{"compound": "B2CaGeO6", "space_group": "R-3", "method": "DFT-LDA", "direction-averaged hole mass m_h (harmonic mean) [m_e]": 2.837, "modulus of rigidity (Hill average) [GPa]": 75.98, "Hill-averaged Young's modulus [GPa]": 195.3, "elastic constant C11 [GPa]": 347.8, "elastic constant C12 [GPa]": 107.6}